DFT results

Q: What does DFT (PBEsol) give for substitutional tin on the arsenic site ($\mathrm{Sn_{As}}$) in In$_{3}$AsS$_{3}$ (P1) (sublattice concentration 1/4)?
A: The theoretical maximum gap around the Fermi energy is 0.268 eV and the theoretical energy gap between occupied and unoccupied states is 0.000 eV.

Task: estimate the HSE06 hybrid DFT result for substitutional arsenic on the sulfur site ($\mathrm{As_{S}}$) (4-fold site) in a sheet of HRhS$_{2}$ (sublattice concentration 1/16).
Answer: theoretical maximum gap around the Fermi energy 0.907 eV and theoretical energy gap between occupied and unoccupied states 0.000 eV

Q: What does DD-RSH-CAM give for AgBC4N4 (P-43m)?
A: The theoretical maximum gap around the Fermi energy is 9.458 eV and the theoretical energy gap between occupied and unoccupied states is 9.458 eV.

Q: What does DD-PBE0 give for AgYSeTe (Cmm2)?
A: The theoretical maximum gap around the Fermi energy is 1.284 eV and the theoretical energy gap between occupied and unoccupied states is 1.284 eV.